Compound; Symmetry; Theory; E_form [eV/atom]
La4Y2Ge3Se3; P-1; PET-OMAD-S (machine-learned potential); -1.37